DFT results

| compound | system | method | remark | result |
|---|---|---|---|---|
| a-GaZnO (Ga:Zn = 1:5) | Zn atom (bonded to 4 O; 3.95 Å from the defect) at an O vacancy (charge 0; the missing O was bonded to 1 Ga and 3 Zn; nearest metals Zn at 1.4 Å, Zn at 1.8 Å, Zn at 1.9 Å, Ga at 3.0 Å and Zn at 3.4 Å) | LAK on r²SCAN geometries | such values missed their lab check; a learned potential made the glass; includes a lasting rearrangement of the glass | quadrupole coupling C_Q of ⁶⁷Zn 31.7 MHz |
| In-Ga-Zn oxide (amorphous, 1:3:6 metal atomic ratio) | Zn atom (bonded to 4 O; 2.61 Å from the defect) at an O vacancy with one H 2.9 Å away (charge -1; as H on metal; the missing O was bonded to 1 Ga and 2 Zn; the metals nearest to the vacant site are Ga at 1.5 Å, Zn at 1.7 Å, Zn at 1.8 Å, Zn at 2.7 Å and Ga at 3.3 Å) | r2SCAN | such values missed their lab check; a learned potential made the glass; metals trap two of the electrons, and in HSE06 such forms are almost never as stable as charge +1 | quadrupole coupling C_Q of ⁶⁷Zn 28.2 MHz; field-gradient asymmetry η 0.24 |
| a-InZnO (In:Zn = 1:5) | Zn atom (bonded to 3 O; 3.02 Å from the defect) at an O vacancy with one H 3.5 Å away (charge -1; as H on metal; the missing O was bonded to 1 In and 3 Zn; the metals nearest to the vacant site are In at 1.6 Å, Zn at 1.9 Å, Zn at 2.6 Å, Zn at 2.6 Å and Zn at 3.0 Å) | HSE06 on r²SCAN geometries | such values missed their lab check; a learned potential made the glass; metals trap two of the electrons, and in HSE06 such forms are almost never as stable as charge +1; includes a lasting rearrangement of the glass | quadrupole coupling C_Q of ⁶⁷Zn 53.2 MHz |
| amorphous Ga-Zn oxide (Ga:Zn = 1:1) | Zn atom (bonded to 5 O at 1.91 to 2.28 Å), defect-free, quenched sample 6 | r²SCAN with semicore states | such values missed their lab check; a learned potential made the glass; the sign means little, as η is near 1 | quadrupole coupling C_Q of ⁶⁷Zn 13.4 MHz |